DFT results

Task: estimate the HSE06 result for the Al_Si–V_O complex in α-quartz SiO₂ (charge 0, spin 1/2, about C1 symmetry, nucleus: O with 2 Si at 1.61 to 1.63 Å, 1.61 Å from the atom with the most spin) (remark: this charge is never the stable one).
Answer: p-projected spin magnetization within the atom's PAW sphere 0.026 electrons

Q: What does HSE06 give for interstitial Co in monoclinic HfO2 (P21/c) (charge +2, spin 1/2, about Ci symmetry, nucleus: O with 4 Hf at 2.16 to 2.27 Å, 2.61 Å from the atom with the most spin, mean of 2 alike)?
A: The p-projected spin magnetization within the atom's PAW sphere is 0.019 electrons.

Task: estimate the HSE06 result for the Fe_Si defect in beta-Si₃N₄ (charge -1, spin 5/2, about Cs symmetry, nucleus: N with 2 Si at 1.68 Å and 1 Fe at 1.89 Å, 1.89 Å from the atom with the most spin, mean of 2 alike).
Answer: p-projected spin magnetization within the atom's PAW sphere 0.091 electrons

Task: estimate the HSE06 result for the Hᵢ–Hᵢ complex in α-Al₂O₃ (R3̄c) (charge -1, spin 1/2, about C1 symmetry, nucleus: O with 4 Al at 1.86 to 1.95 Å and 1 H at 2.03 Å, 2.03 Å from the atom with the most spin) (remark: this charge is never the stable one).
Answer: p-projected spin magnetization within the atom's PAW sphere 0.041 electrons